{"compound": "(NH4)2Mo4O13", "space_group": "P-1", "method": "r2SCAN+rVV10", "Pugh's ductility index (B/G)": 2.17, "longitudinal acoustic velocity [km s⁻¹]": 3.98, "transverse wave speed cT [km s⁻¹]": 2.13, "Debye velocity [km s⁻¹]": 2.37, "TD [K]": 321, "minimum lattice thermal conductivity [W m⁻¹ K⁻¹]": 0.94}
{"compound": "Sr2ZnGa", "space_group": "P2_1/m", "method": "DFT-r2SCAN", "remark": "metallic, and in good metals electrons carry most of the heat", "Pugh's ductility index (B/G)": 3.19, "longitudinal acoustic velocity [km s⁻¹]": 3.18, "transverse wave speed cT [km s⁻¹]": 1.49, "Debye velocity [km s⁻¹]": 1.68, "TD [K]": 159, "minimum lattice thermal conductivity [W m⁻¹ K⁻¹]": 0.35}
{"compound": "Ca2Bi2O2S3", "space_group": "C2/m", "method": "DFT-r2SCAN", "Pugh's ductility index (B/G)": 2.12, "longitudinal acoustic velocity [km s⁻¹]": 3.95, "transverse wave speed cT [km s⁻¹]": 2.13, "Debye velocity [km s⁻¹]": 2.37, "TD [K]": 253, "minimum lattice thermal conductivity [W m⁻¹ K⁻¹]": 0.58}
{"compound": "BaPdPtAu3", "space_group": "P-6m2", "method": "DFT-r2SCAN", "remark": "metallic, and in good metals electrons carry most of the heat", "Pugh's ductility index (B/G)": 2.77, "longitudinal acoustic velocity [km s⁻¹]": 3.50, "transverse wave speed cT [km s⁻¹]": 1.73, "Debye velocity [km s⁻¹]": 1.94, "TD [K]": 210, "minimum lattice thermal conductivity [W m⁻¹ K⁻¹]": 0.51}
{"compound": "Rb7EuFe6O2(PO4)8", "space_group": "P-1", "method": "r2SCAN+U", "Pugh's ductility index (B/G)": 2.11, "longitudinal acoustic velocity [km s⁻¹]": 4.70, "transverse wave speed cT [km s⁻¹]": 2.54, "Debye velocity [km s⁻¹]": 2.83, "TD [K]": 343, "minimum lattice thermal conductivity [W m⁻¹ K⁻¹]": 0.90}
{"compound": "CsZn2(BO3)Cl2", "space_group": "R32", "method": "DFT-r2SCAN", "Pugh's ductility index (B/G)": 2.71, "longitudinal acoustic velocity [km s⁻¹]": 4.17, "transverse wave speed cT [km s⁻¹]": 2.07, "Debye velocity [km s⁻¹]": 2.33, "TD [K]": 243, "minimum lattice thermal conductivity [W m⁻¹ K⁻¹]": 0.57}
{"compound": "Hf6CuGa2", "space_group": "P-62m", "method": "DFT-r2SCAN", "remark": "metallic, and in good metals electrons carry most of the heat", "Pugh's ductility index (B/G)": 1.78, "longitudinal acoustic velocity [km s⁻¹]": 4.29, "transverse wave speed cT [km s⁻¹]": 2.43, "Debye velocity [km s⁻¹]": 2.71, "TD [K]": 300, "minimum lattice thermal conductivity [W m⁻¹ K⁻¹]": 0.71}
{"compound": "V2Sb", "space_group": "I4/mmm", "method": "DFT-r2SCAN", "remark": "metallic, and in good metals electrons carry most of the heat", "Pugh's ductility index (B/G)": 1.62, "longitudinal acoustic velocity [km s⁻¹]": 4.88, "transverse wave speed cT [km s⁻¹]": 2.84, "Debye velocity [km s⁻¹]": 3.15, "TD [K]": 356, "minimum lattice thermal conductivity [W m⁻¹ K⁻¹]": 0.85}
{"compound": "Sc2Mg2IrIn6", "space_group": "P4/mmm", "method": "DFT-r2SCAN", "remark": "metallic, and in good metals electrons carry most of the heat", "Pugh's ductility index (B/G)": 1.72, "longitudinal acoustic velocity [km s⁻¹]": 4.30, "transverse wave speed cT [km s⁻¹]": 2.46, "Debye velocity [km s⁻¹]": 2.73, "TD [K]": 292, "minimum lattice thermal conductivity [W m⁻¹ K⁻¹]": 0.66}
{"compound": "monoclinic Sr2ZnWO6", "method": "DFT-r2SCAN", "Pugh's ductility index (B/G)": 2.47, "longitudinal acoustic velocity [km s⁻¹]": 5.79, "transverse wave speed cT [km s⁻¹]": 2.97, "Debye velocity [km s⁻¹]": 3.32, "TD [K]": 427, "minimum lattice thermal conductivity [W m⁻¹ K⁻¹]": 1.2}
{"compound": "CuRuO4", "space_group": "Pnc2", "method": "DFT-r2SCAN", "Pugh's ductility index (B/G)": 2.32, "longitudinal acoustic velocity [km s⁻¹]": 6.90, "transverse wave speed cT [km s⁻¹]": 3.61, "Debye velocity [km s⁻¹]": 4.04, "TD [K]": 559, "minimum lattice thermal conductivity [W m⁻¹ K⁻¹]": 1.7}
{"compound": "SrZnIn3", "space_group": "I4mm", "method": "DFT-r2SCAN", "remark": "metallic, and in good metals electrons carry most of the heat", "Pugh's ductility index (B/G)": 1.64, "longitudinal acoustic velocity [km s⁻¹]": 3.65, "transverse wave speed cT [km s⁻¹]": 2.12, "Debye velocity [km s⁻¹]": 2.35, "TD [K]": 236, "minimum lattice thermal conductivity [W m⁻¹ K⁻¹]": 0.50}
{"compound": "IrAu4Zn5", "space_group": "P4/mmm", "method": "DFT-r2SCAN", "remark": "metallic, and in good metals electrons carry most of the heat", "Pugh's ductility index (B/G)": 4.36, "longitudinal acoustic velocity [km s⁻¹]": 3.68, "transverse wave speed cT [km s⁻¹]": 1.54, "Debye velocity [km s⁻¹]": 1.74, "TD [K]": 210, "minimum lattice thermal conductivity [W m⁻¹ K⁻¹]": 0.61}
{"compound": "Ca4Ni3Cu", "space_group": "Pmm2", "method": "DFT-r2SCAN", "remark": "metallic, and in good metals electrons carry most of the heat", "Pugh's ductility index (B/G)": 1.97, "longitudinal acoustic velocity [km s⁻¹]": 4.47, "transverse wave speed cT [km s⁻¹]": 2.46, "Debye velocity [km s⁻¹]": 2.74, "TD [K]": 290, "minimum lattice thermal conductivity [W m⁻¹ K⁻¹]": 0.66}
{"compound": "cubic SrTiO3", "method": "DFT-r2SCAN", "Pugh's ductility index (B/G)": 1.55, "longitudinal acoustic velocity [km s⁻¹]": 8.31, "transverse wave speed cT [km s⁻¹]": 4.89, "Debye velocity [km s⁻¹]": 5.42, "TD [K]": 707, "minimum lattice thermal conductivity [W m⁻¹ K⁻¹]": 1.9, "measured": "longitudinal speed of sound 8.029 km/s (perovskite, 298 K, Hill average of single-crystal elastic constants, ultrasonic pulse), transverse speed of sound 4.778 km/s (perovskite, cubic, 298 K, Hill average of single-crystal constants, ultrasonic pulse), Debye temperature 490 K"}
{"compound": "La2Al2Si", "space_group": "Cmcm", "method": "DFT-r2SCAN", "remark": "metallic, and in good metals electrons carry most of the heat", "Pugh's ductility index (B/G)": 1.44, "longitudinal acoustic velocity [km s⁻¹]": 5.31, "transverse wave speed cT [km s⁻¹]": 3.19, "Debye velocity [km s⁻¹]": 3.53, "TD [K]": 356, "minimum lattice thermal conductivity [W m⁻¹ K⁻¹]": 0.75}
{"compound": "Sc4Pt2Cu", "space_group": "R-3m", "method": "DFT-r2SCAN", "remark": "metallic, and in good metals electrons carry most of the heat", "Pugh's ductility index (B/G)": 3.23, "longitudinal acoustic velocity [km s⁻¹]": 4.49, "transverse wave speed cT [km s⁻¹]": 2.10, "Debye velocity [km s⁻¹]": 2.36, "TD [K]": 262, "minimum lattice thermal conductivity [W m⁻¹ K⁻¹]": 0.67}
{"compound": "Cs7Au5O2", "space_group": "Immm", "method": "DFT-r2SCAN", "Pugh's ductility index (B/G)": 1.99, "longitudinal acoustic velocity [km s⁻¹]": 2.06, "transverse wave speed cT [km s⁻¹]": 1.13, "Debye velocity [km s⁻¹]": 1.26, "TD [K]": 114, "minimum lattice thermal conductivity [W m⁻¹ K⁻¹]": 0.22}
{"compound": "Zr4Rh5Ir", "space_group": "C2/m", "method": "DFT-r2SCAN", "remark": "metallic, and in good metals electrons carry most of the heat", "Pugh's ductility index (B/G)": 3.00, "longitudinal acoustic velocity [km s⁻¹]": 5.19, "transverse wave speed cT [km s⁻¹]": 2.49, "Debye velocity [km s⁻¹]": 2.80, "TD [K]": 326, "minimum lattice thermal conductivity [W m⁻¹ K⁻¹]": 0.87}
{"compound": "Ba2Au2AsP", "space_group": "P-6m2", "method": "r2SCAN+rVV10", "remark": "metallic, and in good metals electrons carry most of the heat", "Pugh's ductility index (B/G)": 1.72, "longitudinal acoustic velocity [km s⁻¹]": 3.72, "transverse wave speed cT [km s⁻¹]": 2.13, "Debye velocity [km s⁻¹]": 2.36, "TD [K]": 237, "minimum lattice thermal conductivity [W m⁻¹ K⁻¹]": 0.50}
{"compound": "LaNiPdZn", "space_group": "R3m", "method": "DFT-r2SCAN", "remark": "metallic, and in good metals electrons carry most of the heat", "Pugh's ductility index (B/G)": 2.97, "longitudinal acoustic velocity [km s⁻¹]": 3.95, "transverse wave speed cT [km s⁻¹]": 1.90, "Debye velocity [km s⁻¹]": 2.14, "TD [K]": 238, "minimum lattice thermal conductivity [W m⁻¹ K⁻¹]": 0.60}
{"compound": "Hf2ZrSe6", "space_group": "C2/m", "method": "r2SCAN+rVV10", "Pugh's ductility index (B/G)": 1.86, "longitudinal acoustic velocity [km s⁻¹]": 2.96, "transverse wave speed cT [km s⁻¹]": 1.65, "Debye velocity [km s⁻¹]": 1.84, "TD [K]": 185, "minimum lattice thermal conductivity [W m⁻¹ K⁻¹]": 0.40}
{"compound": "MgPd9In2", "space_group": "P4/mmm", "method": "DFT-r2SCAN", "remark": "metallic, and in good metals electrons carry most of the heat", "Pugh's ductility index (B/G)": 4.15, "longitudinal acoustic velocity [km s⁻¹]": 4.38, "transverse wave speed cT [km s⁻¹]": 1.87, "Debye velocity [km s⁻¹]": 2.11, "TD [K]": 251, "minimum lattice thermal conductivity [W m⁻¹ K⁻¹]": 0.72}
{"compound": "LaAuAl4Si2", "space_group": "R-3m", "method": "DFT-r2SCAN", "remark": "metallic, and in good metals electrons carry most of the heat", "Pugh's ductility index (B/G)": 1.73, "longitudinal acoustic velocity [km s⁻¹]": 5.63, "transverse wave speed cT [km s⁻¹]": 3.22, "Debye velocity [km s⁻¹]": 3.58, "TD [K]": 390, "minimum lattice thermal conductivity [W m⁻¹ K⁻¹]": 0.90}